Calculated properties

CsCl-type VRu, under uniaxial strain of +4.5% in the [111] direction / GGA-PBEsol / electronic density of states near the Fermi level (within about 0.2 eV) 1.651 states/eV per atom / Fermi-surface average of v<sub>F</sub> 2.940 10⁵ m/s / strain energy E<sub>s</sub> 21.04 meV atom⁻¹ / tension-positive uniaxial stress 11.30 GPa
chromium tin oxide (CrSnO<sub>2</sub>) (#194), biaxial ε<sub>∥</sub> = -0.75%, (11-20) plane / r²SCAN+rVV10 / electronic density of states near the Fermi level (within about 0.2 eV) 0.100 states/eV per atom / spin polarization near the Fermi level 4.64 % / maximum site-projected spin moment 2.612 μB / strain energy E<sub>s</sub> 1.311 meV atom⁻¹ / average in-plane stress (tensile positive) -2.281 GPa
MgNi2Ga (P4/mmm) / BLYP / electronic density of states near the Fermi level (within about 0.2 eV) 0.549 states/eV per atom / Fermi-surface average of v<sub>F</sub> 4.741 10⁵ m/s
TiPt<sub>2</sub>Se<sub>3</sub>Te<sub>3</sub> (#156), in the HfPt<sub>2</sub>Se<sub>3</sub>Te<sub>3</sub> lattice / LDA / electronic density of states near the Fermi level (within about 0.2 eV) 0.346 states/eV per atom
Sc<sub>3</sub>Sb<sub>2</sub>S (#71), in the Sc<sub>3</sub>As<sub>2</sub>S lattice / GGA-PBEsol / electronic density of states near the Fermi level (within about 0.2 eV) 0.334 states/eV per atom
intermetallic Ca<sub>2</sub>PdRh (#225), in the Ca<sub>2</sub>PdAu lattice / LDA / electronic density of states near the Fermi level (within about 0.2 eV) 0.398 states/eV per atom
intermetallic YAuInGa<sub>4</sub> (#123) / LDA / electronic density of states near the Fermi level (within about 0.2 eV) 0.421 states/eV per atom
yttrium nickel gold carbide (Y<sub>2</sub>NiAuC) (#123), in the Y<sub>2</sub>NiCuC lattice / r²SCAN+rVV10 / electronic density of states near the Fermi level (within about 0.2 eV) 0.589 states/eV per atom / maximum site-projected spin moment 0.000 μB